| crystal | case | functional | remark | result |
|---|---|---|---|---|
| hydrogenated amorphous silicon carbon nitride (SiCN:H) with 39 at.% H (model composition Si$_{36}$N$_{22}$C$_{28}$H$_{54}$) | reaction Si-N + CH3OH → Si-OCH3 + H-N of one molecule with one Si-N bond, at one 1.76 Å bond picked as typical, with the attacked Si bonded to 4 N, and the leaving N to 1 H and 2 Si at angles of 112° and 113° to the bond, at the transition state | r2SCAN+rVV10 | the glass is a bond-switching model; the highest of 2 saddles | imaginary normal-mode frequency with the remainder of the glass matrix immobilized 11 cm^-1; distance of the departing nitrogen atom from the attacked silicon atom 2.55 Å; d(Si–O) between the attacked atom and the O from the molecule 1.71 Å; distance between the O of the molecule and the transferred H 2.42 Å; N(leaving)–H(transferred) distance 1.01 Å |
| a-SiC:H (42 at.% H, Si$_{40}$C$_{44}$H$_{60}$) | reaction Si-C + HF → Si-F + H-C of one molecule with one Si-C bond, at one 1.89 Å bond picked as typical, with the attacked Si bonded to 4 C, and the leaving C to 2 H and 2 Si at angles of 105°, 107° and 115° to the bond, at the transition state | r2SCAN+rVV10 | the glass is a bond-switching model; the highest of 2 saddles; a higher saddle may lie on the way | imaginary normal-mode frequency with the remainder of the glass matrix immobilized 113 cm^-1; distance of the departing carbon atom from the attacked silicon atom 2.87 Å; d(Si–F) between the attacked atom and the F from the molecule 2.13 Å; distance between the F of the molecule and the transferred H 2.13 Å; C(leaving)–H(transferred) distance 1.09 Å |